First-principles data

compound	symmetry	system	functional	remark	result
hydroxylated m-HfO$_2$(-111) surface (OH coverage: 2.3 nm⁻² terminal, 2.3 nm⁻² bridging)	-	band of the Mo-O stretch of O bonded to Mo (the lower in wavenumber of 2 such; one mode per cell) at the reacting site after the step O-H* + MoOCl4 → O-MoOCl3* + HCl, in-plane cell area of 1.3 nm²	rev-vdW-DF2	such values missed their lab check in r2SCAN+rVV10; other bonds also changed, which the equation doesn't show; the product may have lower forms	wave number (harmonic) 902 cm⁻¹
reaction 5 Mo(N(CH3)2)4(g) + 3 SiH4(g) → Mo5Si3(s) + 16 HN(CH3)2(g) + 4 CH3NCH2(g)	-	-	rev-vdW-DF2	this method missed its lab check, putting depositions too far uphill	ΔE$_{rxn}$ (electronic) -6.97 eV; free energy of reaction, ΔG$_r$, at 200 °C and a partial pressure of 1 bar for each gas -15.14 eV; free energy of reaction, ΔG$_r$, at 300 °C and a partial pressure of 1 bar for each gas -16.97 eV; free energy of reaction, ΔG$_r$, at 400 °C and a partial pressure of 1 bar for each gas -18.77 eV
an O vacancy near the interface of SiO2 on the polar faces of Al0.25Ga0.75N	-	2.7 Å into the amorphous SiO2 from interface 2, the N face, (000-1), of Al0.25Ga0.75N against SiO2, at a site bonded to 2 Si	TASK	one site in one model; a metastable level in HSE06; not converged with the cell's size; the same calculation in HSE06 missed its lab check	energy of the +1/0 transition level relative to the valence-band edge of Al$_{0.25}$Ga$_{0.75}$N 2.13 eV
monoclinic ZrO$_2$	-	N at the O position complexed with Cl at the O position, charge +3, spin 1/2, on the O site with 3 Zr at a mean 2.09 Å and the O site with 3 Zr at a mean 2.09 Å, about C1 symmetry, nucleus: N with 1 O at 1.37 Å and 2 Zr at 2.15 to 2.26 Å, part of the defect and with the most spin	hybrid DFT (HSE06)	-	PAW-sphere p spin population of the atom 0.511 electrons
a single Au adatom at an A step (with a square microfacet) of Rh(111)	-	-	transition-state theory on PBEsol	the same calculation in r2SCAN+rVV10 missed its lab check on barriers; the prefactor is assumed, and may be tenfold off	exchange rate per path for step descent at 25 °C 0.0025 s⁻¹; exchange rate per path for step descent at 100 °C 2.2 s⁻¹; exchange rate per path for step descent at 250 °C 5100 s⁻¹; exchange rate per path for step descent at 400 °C 370000 s⁻¹
single Ge vacancy in the near-interface region of Al$_2$O$_3$ on (001)-oriented Ge	-	Al$_2$O$_3$/Ge(001) interface 1 at the upper face of the Ge, 4.7 Å deep in Ge, site with Ge coordination number 4	hybrid DFT (HSE06)	one site in one model	total spin magnetic moment (q = -4) 0.00 μB; shortest Ge-Ge distance across the vacancy in charge state -4 3.05 angstrom
bare Ru(0001)	-	band of the bend of CH bonded to two C and Ru (the 5th highest in wavenumber of 7 such; one mode per cell) at the reacting site after the step C5H5* → C5H4* + H* (earlier: Cp is adsorbed alone), 1.0 nm² cell	DFT (PBEsol)	such values missed their lab check in r2SCAN+rVV10; the product may have lower forms	wave number (harmonic) 840 cm⁻¹
InP	-	In monovacancy complexed with O at the P position, charge -1, spin 1/2, about Cs symmetry, nucleus: In with 4 P at 2.53 to 2.60 Å, 6.36 Å from the atom with the most spin, mean of 2 alike	hybrid DFT (HSE06)	the isotropic part lacks core polarization	¹¹⁵In isotropic hyperfine constant 34.2 MHz; ¹¹⁵In anisotropic HF coupling A$_{aniso}$ (A∥ = A$_{iso}$ + 2A_aniso) 3.86 MHz
gallium zinc oxide (amorphous, 5 Ga per 1 Zn)	-	Ga atom (bonded to 5 O; 3.66 Å from the defect) at an O vacancy holding one H (charge -1; as H on metal; the missing O was bonded to 3 Ga; nearest metals Ga at 1.5 Å, Ga at 1.5 Å, Ga at 1.8 Å, Ga at 3.3 Å and Ga at 3.5 Å)	DFT (r2SCAN)	such values missed their lab check; a learned potential made the glass; metals trap two of the electrons; the sign means little, as η is near 1	⁷¹Ga quadrupole coupling constant (C_Q) 7.6 MHz; quadrupolar asymmetry parameter η$_Q$ 0.94
O vacancy with 2 added F atoms near the amorphous HfO$_2$/amorphous InGa$_3$Zn$_2$O$_8$ interface	-	at a depth of 2.5 Å in amorphous InGa$_3$Zn$_2$O$_8$ from interface 1	DFT (r2SCAN)	one site in one model; includes a wider rearrangement of the stack; a lower structure may be missing; not checked against measurements	binding energy relative to 2 separated F interstitials 5.4 Å deep in amorphous InGa$_3$Zn$_2$O$_8$ (positive for binding), with the Fermi level at the a-InGa$_3$Zn$_2$O$_8$ VBM 1.98 eV
β-Si$_3$N$_4$(0001) surface with 6.0 NH$_2$ and 6.0 NH groups per nm²	-	C atom (in a molecule with no bond to the surface; bonded to N and 3 C; one of 2 alike) of intact adsorbed Mo(NtBu)2(NMe2)2, adsorption density 0.67 nm⁻²	HSE06 ΔSCF on r²SCAN+rVV10 geometries	its lab check passed, but had no case like this	C 1s BE (vs. E$_{vac}$ of the adsorbate-free surface, one-point calibration to experiment) 290.73 eV
zinc-blende ZnSe	F-43m	As on Se's site, net spin 0 μB at charge +1 and 1 μB at charge 0	HSE06 + one-dimensional multiphonon theory	one vibration describes it poorly; from an extrapolated curve; such values missed their lab check badly, and real capture can be far faster	hole-capture cross section of the 0 charge state at 300 K, direct multiphonon process 5.3e-16 cm²; hole-capture cross section of the 0 charge state at 150 K, direct multiphonon process 1.3e-18 cm²; hole-capture cross section of the 0 charge state at 450 K, direct multiphonon process 3.4e-15 cm²; direct multiphonon hole capture coefficient at 300 K for the defect in charge state 0 6.4e-09 cm³/s; E$_a$ of the hole-capture cross-section σ$_p$(T) around 300 K (initial charge state q = 0) 0.15 eV
elementary step N$_2$H$_4$* → 2 NH$_2$* over Mo(110) in the presence of 2.3 coadsorbed acac ligands per nm²	-	1.75 nm² cell, acac: acetylacetonate	harmonic transition-state theory on r²SCAN+rVV10//rev-vdW-DF2	the same calculation in rev-vdW-DF2 missed its lab check on clean surfaces' barriers; the layer has a lower arrangement that the search missed	log10 of the forward rate constant in s⁻¹ at 200 °C 9.0; log10 of the forward rate constant in s⁻¹ at 300 °C 9.8; log10 of the forward rate constant in s⁻¹ at 400 °C 10.4
reaction of the ZrO$_2$ model cluster Zr(OH)$_3$-OZr(OH)$_3$ with two molecules of HF in water that breaks the Zr–O bond	-	3 additional explicit water molecules, 1 M pre-associated etchant, alternative to the lowest pathway found, incoming group binds to the metal first	PBE0-D3(BJ)/SMD//B3LYP-D4	this method missed its lab check; the metal has fewer neighbors than in many solids, so may react far more easily than its film; the metal may hold too few waters; ωB97M-V's barriers on metals are below measured ones; forms with a further bridge, which can be much lower, were left out	free energy of activation ΔG$_{act}$ (25 °C, max. rise from reactants or any prior minimum) 48.1 kJ/mol
α-cristobalite SiO2(101) with 4.9 single silanols per nm²	-	etch step (*CH2)2(*O)SiF + H(g) → (*CH2)2SiF• + *OH (H• breaking the Si-O back bond, from the O side; CH2 in place of two of the site's O neighbours), 1.63 nm² cell	HSE06-D3(BJ)//r²SCAN+rVV10 with a ωB97M-V cluster correction	r2SCAN+rVV10 missed its lab check on barriers; a lower path may exist; semilocal DFT tends to lower or remove radicals' barriers	activation barrier relative to the adsorbed reactants 2.05 eV; ΔE‡ measured from the separated reactants 2.00 eV; E$_a$,rev 0.67 eV
indium zinc oxide (amorphous, 1 In per 5 Zn)	-	O atom (neighbours Zn at 1.94 Å (which has 4 O), Zn at 1.98 Å (4 O), Zn at 2.02 Å (5 O), In at 2.13 Å (5 O)), non-defective cell, melt-quench realization 2, spectrum broadened by 1 eV, photon energies calibrated using the experimental ZnO peak	r²SCAN with half a core hole	not checked against measurements; a learned potential made the glass	σ$_{peak}$ (O K-edge absorption, 1st of 3 peaks) 1.04 Mb; O K-edge absorption cross section at the 2nd of 3 peaks 1.11 Mb; oxygen K-edge X-ray absorption cross section at peak 3 of 3 0.57 Mb